Simulation summary

formula  case  theory  shortest bond length from Mn to F [Å]  longest bond length from Mn to F [Å]  shortest bond length from Mn to water [Å]  longest bond length from Mn to water [Å]
[MnF₃(H₂O)₃] dissolved in water  octahedrally coordinated, four unpaired electrons, S = 2  B3LYP-D4/C-PCM with no outer waters  1.825  1.838  2.062  2.286